r2SCAN gives orthorhombic Fe5CoAl6 (Cmmm) (without spin polarization) a cell volume per atom of 11.4 Å^3/atom.
r2SCAN predicts that orthorhombic Ca3Cu4Ge4 (Immm) has a cell volume per atom of 18.0 Å^3/atom.
r2SCANh gives orthorhombic LuInO3 (Ibca) a cell volume per atom of 13.5 Å^3/atom.
r2SCAN+rVV10 gives monoclinic Ba3S4I2 (C2/c) a cell volume per atom of 32.9 Å^3/atom.